Calculated properties

formula  theory  remark  result
cyclo[CH(SiCl)CHCHCHCH] adsorbed on Si-terminated C54-TiSi2(111)  rev-vdW-DF2  some starts fell apart, so it may be short-lived  shortest adsorbate-to-substrate Si–Ti bond distance 2.47 Å; shortest adsorbate-surface Si-Si bond length 2.54 Å; d(Cl–Si) in the adsorbate 2.12 Å; d(Si–C) in the adsorbate 1.97 Å; longest C–C bond in the adsorbed species 1.48 Å
SiH3SiHSiH3 adsorbed on Si-terminated TiSi(210) (axes b < c < a)  rev-vdW-DF2  -  shortest adsorbate-to-substrate Si–Ti bond distance 2.46 Å; shortest adsorbate-to-substrate H–Ti bond distance 1.88 Å; shortest adsorbate-surface Si-Si bond length 2.46 Å; longest Si-H bond length in the adsorbate 1.63 Å; longest Si–Si bond in the adsorbed species 2.58 Å